DFT results

Zr2Br3Cl5 (space group P1) was studied in PBE+D3(BJ), where its ΔE$_{mix}$ vs. P2/c ZrCl$_4$ and P2/c ZrBr$_4$ equals 2.685 meV/atom.